AM05 run on Ba2Au2Sn in Immm (remark: doubtful: it includes the strain energy of another functional's geometry) finished: enthalpy of formation = -0.68 eV atom⁻¹